Simulation summary

Q: What does rev-vdW-DF2 give for the band of the Mo-Cl stretch of Cl bonded to Mo (mixed with the skeletal bend at Mo bonded to Cl and three O; one mode per cell) at the reacting site after the step O-H* + MoO2Cl2 → O-MoO2Cl* + HCl on Si(100)-2×1 saturated with one OH and one H per dimer (OH groups aligned on one side of the row) (cell covering 1.2 square nanometres) (remark: the product may have lower forms)?
A: The wave number (harmonic) is 430 cm-1.

Q: What does RPBE at r2SCAN's lattice give for a defect pair of germanium substituting for silicon and carbon substituting for silicon in low quartz (SiO2) (charge 0, C1 symmetry, local vibrational mode: the highest of 5, in a phonon gap) (remark: its lab check passed, but had no case like this)?
A: The wave number within the harmonic approximation is 983 cm-1.